formula; space group; method; remark; result
NaNd2RuO6; P2_1/c, #14; a study of an altermagnet's splitting in HSE06 (with r2SCAN's k-mesh correction); from a coarse k-mesh; mean altermagnetic spin-splitting energy calculated with the HSE06 hybrid functional 0.026 eV
Zr4Os3Cl2; P-4m2, #115; PBE; -; atomic volume 21 A^3/atom
Tl2ScTa3O10; Cm, #8; r2SCAN; -; atomic volume 15 A^3/atom
CsNiO2; I-42d; PBE+U; -; magnetization M 0.0 μB per atom
Ba2TeSe3; Pc, #7; HSE06; -; calculated band-gap energy 1.4 eV
K2FeVF6; Fm-3m, #225; r2SCAN; the magnetic order is undecided; "maximum local magnetic moment 3.37 Bohr magnetons; saturation magnetisation μ_0M_s 0.00 T"
Tl3AsSe3; R3m; r2SCAN+rVV10; -; "shear modulus 8 GPa; Young's modulus 21 GPa"
CeGd2Pt2; R-3, #148; r2SCAN; -; "maximum local magnetic moment 7.19 Bohr magnetons; saturation magnetisation μ_0M_s 1.53 T; absolute spin polarisation at the Fermi level 19 %; ferromagnetic stabilization energy relative to the lowest competing magnetic order 8 meV per magnetic atom"